DFT results

When Na₅Cd₂As₃ in I4/mmm, tetragonal is calculated with r2SCAN, the a is 4.678 Å and the c-axis length is 21.35 Å.

When Li3CoN2 in C2/c is calculated with PBE, the a is 6.693 Å, the cell parameter along the b axis is 9.475 Å and the c-axis length is 4.676 Å.

Experimentally, CdSnO3 (R-3) has a = 5.453, c = 14.96 Å (ilmenite, 298 K). Experimentally, CdSnO3 (perovskite type, Pnma) has a density of 7.615 g/cm³ (X-ray cell volume). We ran PBEsol on ilmenite-type CdSnO₃ and found that its a is 5.475 Å, its c-axis length is 14.93 Å, its density is 7.173 g cm⁻³, its average nearest-neighbor distance ⟨dNN⟩ is 2.087 Å and its mean bond length at the Cd site for 6-fold coordination is 2.335 Å.

Measurements on KCl (Fm-3m) find a = 6.28 Å (298 K, x-ray diffraction) and a density of 1.988 g/cm³ (single crystal, given as specific gravity). When KCl is calculated with PBEsol, the a is 6.244 Å, the density is 2.034 g cm⁻³, the average nearest-neighbor distance ⟨dNN⟩ is 3.122 Å and the mean bond length at the Cl site for 6-fold coordination is 3.122 Å.

We ran PBE on an arsenic-for-germanium substitution (AsGe) (next to 2 Ni, 3 Pd and 1 Pt) in PtPd₂NiGe₄ in Pm, monoclinic (dopant: As, 12.5%) and found that its a is 5.701 Å, its cell parameter along the b axis is 3.640 Å, its c-axis length is 6.205 Å, its mean distance between the dopant and its 6 nearest neighbours is 2.568 Å and its relative change in mean atomic volume is 0.786 %.

When HfZrCN in P4/mmm, tetragonal is calculated with PBEsol, the a is 3.240 Å, the c-axis length is 4.579 Å, the density is 10.21 g cm⁻³, the average nearest-neighbor distance ⟨dNN⟩ is 2.289 Å and the minimum distance between any two atoms is 2.289 Å.

When a niobium-for-molybdenum substitution (NbMo) (next to 3 Se and 3 Te) in ordered MoSe₁.₅Te₀.₅ in Pmn2₁, orthorhombic (1/8 substitution) is calculated with PBE+D3(BJ), the a is 3.306 Å, the cell parameter along the b axis is 13.13 Å, the c-axis length is 5.792 Å, the mean distance between the dopant and its 6 nearest neighbours is 2.657 Å and the relative change in mean atomic volume is 0.519 %.

When MgSn3O4 in P21/m is calculated with PBEsol, the a is 4.398 Å, the cell parameter along the b axis is 3.958 Å, the c-axis length is 14.21 Å, the density is 6.028 g cm⁻³, the average nearest-neighbor distance ⟨dNN⟩ is 2.110 Å and the β (conventional cell) is 98.13 degrees.